Simulation summary

With RPBE on rescaled PBEsol geometries, we obtain for the step along [1-10] on the (110) surface of MoSi2 (C11b structure, unreconstructed, one layer high, from the vicinal (3 3 -2) surface with terraces 11.7 Å wide, third lowest-energy edge termination in PBEsol at midway chemical potentials, whose least coordinated atom is Mo with 5 neighbours, with 1 fewer Si atom per period than the crystal and its terraces would have) (remark: such dipoles came out smaller than the few measured ones) a dipole moment per step-edge period μ_step (positive for a work function decrease) of 0.548 D.
With r2SCAN+rVV10 on rescaled PBEsol geometries, we obtain for the ledge along [010] on the (100)-oriented surface of tungsten (space group Im-3m) (non-reconstructed (701) vicinal slab, 1 ML step height, 11.1 Å terrace width) (remark: rough, as it depends on the slab's thickness; such dipoles came out smaller than the few measured ones) a dipole moment per step-edge period μ_step (positive for a work function decrease) of 0.031 D.
Calculations on the open [11-2] step on the (111) surface of nickel disilicide (C1 (fluorite) structure, non-reconstructed stepped (375) surface, whole Si-Ni-Si sandwich outermost, one-layer steps between 9.5 Å terraces, energetically most favourable edge in PBEsol halfway between the chemical potential limits, edge coordination down to 5 at Si, surplus of 1 Si per step period over crystal and terraces) with RPBE on rescaled PBEsol geometries (remark: such dipoles came out smaller than the few measured ones) yield a dipole moment per step-edge period μ_step (positive for a work function decrease) of -0.250 D.
Calculations on the ledge along [010] on the (100)-oriented surface of nickel (space group Fm-3m) (non-reconstructed (401) vicinal slab, 1 ML step height, 6.9 Å terrace width) with r2SCAN+rVV10 on rescaled PBEsol geometries (remark: such dipoles came out smaller than the few measured ones) yield a dipole moment per step-edge period μ_step (positive for a work function decrease) of 0.232 D.